DFT results

compound & functional & calculated energy band gap [eV] & experiment \\
\hline
ZnTe & revPBE+D3(BJ) & 1.41 & band gap 2.26 eV (bulk) \\